DFT results

CaSn (space group Cmcm, no. 63), +2% [001] uniaxial strain
functional: TPSS
mean density of states in a window of roughly ±0.2 eV centred on E_F: 0.502 states/eV per atom

InBiSTe2, atomically thin sheet
functional: PET-OMAD-S (machine-learned potential)
formation energy from the elements: -0.24 eV atom⁻¹

CsGaF4 (space group I-4m2)
functional: LDA
polycrystalline shear modulus in the Voigt-Reuss-Hill approximation: 11.61 GPa
E_VRH: 30.72 GPa
single-crystal elastic constant C11: 53.77 GPa
single-crystal elastic constant C12: 10.99 GPa
single-crystal elastic constant C13: 23.13 GPa

FeMg3S8 (space group R-3), -1.5% biaxial strain in the (11-20) plane
functional: PET-OMat-S (machine-learned potential)
average volume per atom: 17.1 Å³/atom